Simulation summary

Calculations on the (100) surface of BaCu2Si (space group Pmmn) (6.2 Å film) with GAM (remark: doubtful: it includes the strain energy of another functional's geometry) yield a surface energy σ of 0.8 J/m2.

With GGA-PBEsol, we obtain for CrNa3O4(100) (space group I-42m, No. 121) (10.0 Å film) a surface energy σ of 0.6 J/m2.

Calculations on the (100) surface of VPd (space group P4/nmm) (4.6 Å film) with GGA-PBEsol yield a surface energy σ of 2.2 J/m2.

With GGA-PBEsol, we obtain for Ga4NiCo2Ir(11-20) (space group R-3m, No. 166) (6.2 Å film) a surface energy σ of 1.5 J/m2.